First-principles data

We ran r2SCAN with a full core hole on an O atom (neighbours Zn at 1.93 Å (which has 4 O), Zn at 1.95 Å (4 O), In at 2.14 Å (6 O), Ga at 2.16 Å (5 O); 3.12 Å from the defect) at an O vacancy (charge 0; the missing O was bonded to 1 Ga and 2 Zn; nearest metals Ga at 1.6 Å, Zn at 1.6 Å, Zn at 2.8 Å, Zn at 3.0 Å and Zn at 3.3 Å) in amorphous In-Ga-Zn oxide (In:Ga:Zn = 2:1:1) (1 eV broadening, energy scale calibrated to ZnO's measured peak) (remark: such values missed their lab check; a learned potential made the glass) and found that its rising-edge energy at 0.25 Mb in the O K-edge absorption spectrum is 532.10 eV, its center of gravity of the O K-edge absorption from 528 to 548 eV is 538.53 eV, its energy of the 1st of 4 peaks in the oxygen K-edge X-ray absorption spectrum is 533.4 eV, its O K-edge NEXAFS peak energy (2nd peak out of 4) is 535.1 eV, its O K-edge absorption peak energy (3rd of 4 peaks) is 537.9 eV and its energy of the 4th of 4 peaks in the oxygen K-edge X-ray absorption spectrum is 539.5 eV.